First-principles data

DFT-HSE06 run on Ge dangling bond (backed by two Si and one Ge) with P in place of the Ge near the interface of SiO2 on relaxed Si0.5Ge0.5(001), distance from interface 1 into the Si₀.₅Ge₀.₅: 0.9 Å (remark: one site in one model; not checked against measurements) finished: passivation reaction energy (negative if exothermic) exchanging atoms with black P and Ge (Fermi level at mid-gap of Si0.5Ge0.5) = -1.01 eV